Computed values

At the r2SCAN+D3(BJ) level, Mg2Ga2S2Se3 in P-3m1, no. 164 (remark: without LO-TO splitting) shows a highest Γ-point phonon frequency of 457 cm^-1.